DFT results

According to GGA-PBEsol, the (001) surface of PdNi (space group C2/m) (17.3 Å film) has a N(E) within ~0.2 eV of E$_F$ of 1.539 states/eV per atom, a spin polarization ratio near the Fermi energy of -75.74 % and a maximum local spin moment of 0.818 μB.